First-principles data

| compound | functional | q_Hirshfeld(V) in the product [e] |
|---|---|---|
| gas-phase addition pathway from VOCl3 + N2H4 to V(NH2NH)(OH)Cl3 | ωB97X-D3(BJ) | 0.38 |